Simulation summary

[LDA] GaTlTeS in R3m, atomically thin sheet, 1L nanosheet: density of states at the Fermi level = 0.268 states/eV per atom
[PBE] (1 1 0)-oriented TlKI2 surface in P4/mmm, d_slab = 6.1 Å: ionization energy = 5.3 eV
[rev-vdW-DF2] TaWS4 in Cm: theoretical E_gap = 0.0 eV
[PBE] (1 1 0)-oriented rock-salt lanthanum monoarsenide surface, d_slab = 19.7 Å: theoretical E_gap = 0.0 eV
[PBE] (1 0 0)-oriented Ga2S2Te surface in I4_1md, d_slab = 10.8 Å (remark: doubtful: the cell's symmetry or starting geometry may have kept it from a lower structure): theoretical E_gap = 0.0 eV
[rev-vdW-DF2] ordered Hf0.5Ti0.5Si2 in Amm2, neutral Ti vacancy, calculated in a cell of 30 atoms: density of states N(E) averaged over approximately E_F ± 0.4 eV = 0.251 states/eV per atom
[PBE+D3(BJ)] trigonal tellurium, neutral Cu at an interstitial site, calculated in a cell of 27 atoms: largest atomic shift in the host crystal = 0.251 Å
[r2SCAN] (10-10)-oriented MoVN2 surface in P-3m1, d_slab = 4.9 Å: density of states N(E) averaged over approximately E_F ± 0.2 eV = 0.501 states/eV per atom
[PBE] ordered Sn0.2Ge0.2Si0.6 in R3m, Si-site Sb (site 2 of 6), site fraction 1/18: density of states N(E) averaged over approximately E_F ± 0.4 eV = 0.139 states/eV per atom
[HSE06@PBE] MoSeTe in R3m, Te-site S, site fraction 1/16 (remark: doubtful: the k-points may have missed a band edge, or a crossing of bands): theoretical widest DOS gap near the Fermi level E_F = 1.396 eV, theoretical E_gap (HOMO-LUMO) = 1.396 eV
[PBEsol] HfCo, (110)-oriented film, film thickness ~9 Å: WF = 4.0 eV
[LDA] Ge2BiSbTeSe4 in Cm: formation enthalpy = -0.1 eV per atom
[PBE+D3(BJ)] NbSSe in R3m, atomically thin sheet, 2-layer stack: cleavage energy E_cl = 0.6 J/m²
[PBE] SnGe in F-43m, (110) surface, 11.0 Å film, hydrogen-capped: CBM depth below vacuum = 4.2 eV
[r2SCAN] MoHfN2 in P-6m2: theoretical E_gap = 0.0 eV
[SCAN] Sn2GeSeTe2 in P3m1, neutral Ge antisite on the Se site, calculated in a cell of 24 atoms: theoretical E_gap (HOMO-LUMO) = 0.000 eV
[LDA] ZnCd5O6 in P-3m1, neutral Cd vacancy (site 1 of 3), 36-site supercell, all Δμ = 0 relative to the elemental phases (remark: doubtful): ΔE_f = 4.1 eV
[PBE] ordered LaAl1.5In0.5 in Pmm2, Al-site Hg (next to 3 Al), site fraction 1/12: density of states N(E) averaged over approximately E_F ± 0.4 eV = 0.572 states/eV per atom
[r2SCAN] MoTiC2 in R-3m, neutral Ti antisite on the Mo site, calculated in a cell of 28 atoms: density of states N(E) averaged over approximately E_F ± 0.4 eV = 0.338 states/eV per atom
[PBE+D3(BJ)] P2S3 (diphosphorus trisulfide) in P-1, atomically thin sheet, 2-layer stack: CBM depth below vacuum = 3.5 eV
[PBE] ordered Ge0.5Si0.5O2 in C222_1: hole effective mass (harmonic mean over directions) = 2.641 m0
[r2SCAN+SOC] PtSi2C2Sn in Imm2 (remark: doubtful): density of states N(E) averaged over approximately E_F ± 0.2 eV = 0.129 states/eV per atom
[PBEsol] Al5Ni3 in C2/m, Ni-site Fe (site 2 of 2), 8.33% Fe doping: density of states N(E) averaged over approximately E_F ± 0.4 eV = 0.455 states/eV per atom, electron spin polarization in an energy window around E_F = -9.24 %, net magnetic moment of the simulation cell (spin only) = 1.415 μB, largest atomic spin magnetic moment = 1.386 μB
[PBE0] InScN2 in Cm, (010) surface, 8.9 Å film: theoretical minimum direct band gap = 2.934 eV
[PET-OMat-S (machine-learned potential)] Fe7NiN2 in P4/mmm: volume per atom = 11 Å³ per atom
[PBEsol] TiSrO2Se in P4mm, neutral Ti antisite on the Sr site, calculated in a cell of 30 atoms (remark: doubtful: the moment doesn't fit the electron count, so bands are partly filled on this k-mesh): net magnetic moment of the simulation cell (spin only) = 1.038 μB, largest atomic spin magnetic moment = 0.297 μB
[rVV10] Sn3HfS8 in P-3m1, atomically thin sheet, 1L nanosheet: cleavage energy E_cl = 0.4 J/m²
[PBE+D3(BJ)] ReW3S8 in Pmm2, S-site Cl (site 4 of 4), 6.25% Cl doping: lattice parameter along the a axis = 3.141 Å, cell length b = 12.41 Å, c lattice constant = 5.438 Å, average distance from the dopant site to its 3 nearest neighbors = 2.672 Å, relative change in mean atomic volume = 1.968 %
[LDA] (11-20)-oriented Sn2Pb3SSe4 surface in R3m, d_slab = 8.5 Å: ionization energy = 4.7 eV
[PBE+D4] ordered AlP0.375As0.625 in Cm, neutral As vacancy (site 1 of 5), calculated in a cell of 32 atoms: theoretical widest DOS gap near the Fermi level E_F = 0.344 eV, theoretical E_gap (HOMO-LUMO) = 0.000 eV
[SevenNet-l3i5 (machine-learned potential)] perovskite potassium trifluoromagnesate in Pm-3m, neutral K vacancy, 35-site supercell, all Δμ = 0 relative to the elemental phases: ΔE_f = 5.5 eV
[PW91] CdMgCa2Si4O12 in C2 (remark: doubtful: it includes the strain energy of another functional's geometry): ΔH_mix relative to CaMgSi2O6 (C2/c) and CaCdSi2O6 (C2/c) = 6.176 meV/atom